First-principles data

crystal; system; functional; shortest bond length Ru-C [Å]; longest bond length Ru-C [Å]; height above the adsorbate-free surface's top heavy atom [Å]
clean (100) surface of MgO; "Ru atom (in a molecule with no bond to the surface; bonded to 10 C) of intact adsorbed Ru(EtCp)2, θ = 0.71 nm⁻²"; r²SCAN+rVV10; 2.17; 2.20; 4.2